First-principles data

CsCl-type RuTi, tungsten dopant on a titanium site, 25% W-doped | r2SCAN | cell parameter a 3.077 Å | average distance from the dopant site to its 8 nearest neighbors 2.665 Å | relative change in volume per atom 0.737 %
ordered MgSe$_{0.75}$S$_{0.25}$ (space group Pm$\bar{3}$m, #221) | PBE | cell parameter a 5.438 Å